Q: What does r2SCAN give for NbV₂W₉ (Immm, No. 71)?
A: The K0 is 287 GPa.

Q: What does HSE06 give for a Zr atom occupying a Sc lattice site (Zr_Sc) in ScPtGa (Pnma, No. 62) (substitution level 1/8)?
A: The substitution energy E_sub is 0.4 eV.

Q: What does r2SCAN give for Sc₃RhCo₂Ge₃ (Amm2, No. 38)?
A: The V/N is 15 Å3/atom.

Task: estimate the PBEsol result for an Er atom occupying a Hf lattice site (Er_Hf) (site 1 of 2) in Hf₂TiVO₈ (Pmmm, No. 47) (substitution level 1/6).
Answer: average DOS within approximately ±0.4 eV of the Fermi level 0.273 states/eV per atom, degree of spin polarisation around EF 35.89 %, net spin magnetic moment per cell 4.99 μ_B and largest local magnetic moment (spin contribution) 2.858 μ_B

Task: estimate the r2SCAN+rVV10 result for Pb substituting for Tl (6-fold site) in Nb2Tl5S4Cl9 (Immm) (1 in 10).
Answer: substitution energy E_sub 0.9 eV

Task: estimate the PBEsol result for a neutral Al-on-Cu antisite defect (Al_Cu) (next to 8 Al and 3 Cu) in Ni₂Cu₄Al₉ (P3̄m1, No. 164) (45-atom supercell, referenced to the pure elements).
Answer: defect formation energy 2.0 eV

Q: What does HSE06 give for the Ag₅Cu(101̄0) surface (P3̄m1, No. 164) (12.3-Å-thick slab)?
A: The calculated band gap is 0.0 eV.

Q: What does r2SCAN50 give for 1T-titanium disulfide?
A: The calculated max. energy gap near EF is 2.924 eV and the calculated energy gap between occupied and unoccupied states is 2.924 eV.
In the lab, it shows a band gap of 0.2 eV (approximate, degenerate semiconductor).

Q: What does r2SCAN give for Ag₄CuIn (P4/mmm, No. 123)?
A: The average DOS within approximately ±0.4 eV of the Fermi level is 0.285 states/eV per atom.

Task: estimate the r2SCAN result for Sn substituting for In (site 4 of 8) in In4P3As (P3m1) (1 in 24) (remark: doubtful).
Answer: net spin magnetic moment per cell 0.481 μ_B and largest local magnetic moment (spin contribution) 0.070 μ_B

Q: What does r2SCAN give for a neutral Pb-on-Sn antisite defect (Pb_Sn) (site 1 of 2) in PbSnSe₂ (P1̄, No. 2) (24-atom supercell, referenced to the pure elements) (remark: doubtful: the cells may differ in a second way, such as a distortion that only some of them made, so their differences needn't come from the stated change)?
A: The defect formation energy is -0.6 eV.

Task: estimate the MACE-MPA-0 (machine-learned potential) result for Hf2NiC (Cmcm).
Answer: V/N 14 Å3/atom

Task: estimate the HSE06 result for the Sr₂GaSbP(010) surface (P2₁/m, No. 11) (4.4-Å-thick slab) (remark: doubtful: it includes the strain energy of another functional's geometry).
Answer: γ_surf 0.6 J m⁻²

Task: estimate the r2SCAN+D3(BJ) result for NbGa5Se9 (P1) (far pair).
Answer: net spin magnetic moment per cell 4 μ_B and largest local magnetic moment (spin contribution) 1.234 μ_B

Task: estimate the HSE03 result for a neutral W vacancy (V_W) (site 2 of 3) in Ta₂NbW₅ (Pmm2, No. 25) (periodic cell with 32 atoms).
Answer: average DOS within approximately ±0.4 eV of the Fermi level 0.689 states/eV per atom

Task: estimate the r2SCAN+D3(BJ) result for the VPd₂Zn(110) surface (P4/mmm, No. 123) (3.9-Å-thick slab).
Answer: average DOS within approximately ±0.2 eV of the Fermi level 1.100 states/eV per atom